Computed values

With HSE06 hybrid DFT, we obtain for a two-dimensional structure of CaGe$_{2}$As$_{2}$ (space group No. 166) (1L nanosheet) a CBM depth below vacuum of 3.5 eV.
With r2SCAN+D3(BJ), we obtain for a two-dimensional structure of antimony tritelluride (Sb$_{2}$Te$_{3}$) (space group No. 164) (3-layer-thick film) a cleaving energy of 0.3 J/m^2.
With DFT (PBEsol), we obtain for the (010) surface of Sr2Ag (space group C2/m) (8.6 Å film) a mean nearest-neighbor separation of 3.077 Å, a height difference between the highest and lowest nuclei in the film of 6.607 Å and a shortest interatomic distance d$_{min}$ of 2.852 Å.
With HSE06 hybrid DFT, we obtain for the (110) surface plane of cesium vanadium chloride CsVCl$_{6}$ (space group No. 216) (14.2 Å thick) a CBM depth below vacuum of 5.9 eV.